Task: estimate the the study of a defect (r²SCAN, against HSE06's band edges) result for the point defect Ni_i in Ba2Y2O5 (C2/m).
Answer: defect formation energy (DFE) with E_F at the center of the band gap, under defect-favoring growth conditions 1.70 eV and formation energy of the interstitial with the Fermi level at midgap, referenced to the pure element 1.70 eV

Task: estimate the the study of a defect (r²SCAN, against HSE06's band edges) result for the point defect O_i in Cu2HgSiTe2S2 (C2).
Answer: defect formation energy (DFE) with E_F at the center of the band gap, under defect-favoring growth conditions 2.34 eV and formation energy of the interstitial with the Fermi level at midgap, referenced to the pure element -2.05 eV

Task: estimate the the study of a defect (r²SCAN+rVV10, against HSE06's band edges, with one trapped carrier's self-interaction removed) result for Zr on Ta's site in TaTeCl9 (C2/c).
Answer: defect formation energy (DFE) with E_F at the center of the band gap, under defect-favoring growth conditions 0.90 eV

Task: estimate the the study of a defect (r²SCAN, against HSE06's band edges) result for the point defect Be_i in orthorhombic zinc germanium nitride.
Answer: defect formation energy (DFE) with E_F at the center of the band gap, under defect-favoring growth conditions 2.78 eV and formation energy of the interstitial with the Fermi level at midgap, referenced to the pure element 1.07 eV

Q: What does the study of a defect (r²SCAN+rVV10, against HSE06's band edges) give for interstitial O in AgCd2AlTe4 (I-42m)?
A: The defect formation energy (DFE) with E_F at the center of the band gap, under defect-favoring growth conditions is 3.05 eV and the formation energy of the interstitial with the Fermi level at midgap, referenced to the pure element is -1.59 eV.

Task: estimate the the study of a defect (r²SCAN+rVV10, against HSE06's band edges, with one trapped carrier's self-interaction removed) result for the point defect Sc_Ge in germanium diselenide (Fdd2).
Answer: defect formation energy (DFE) with E_F at the center of the band gap, under defect-favoring growth conditions 1.01 eV

Task: estimate the the study of a defect (r²SCAN, against HSE06's band edges, with one trapped carrier's self-interaction removed) result for the point defect Cu_i in Cu2Nb8O21 (C2/m).
Answer: defect formation energy (DFE) with E_F at the center of the band gap, under defect-favoring growth conditions 1.53 eV and formation energy of the interstitial with the Fermi level at midgap, referenced to the pure element 1.53 eV

Q: What does the study of a defect (r²SCAN, against HSE06's band edges, with one trapped carrier's self-interaction removed) give for Ga on Ge's site in Sn7GeO16 (Immm)?
A: The defect formation energy (DFE) with E_F at the center of the band gap, under defect-favoring growth conditions is 1.13 eV.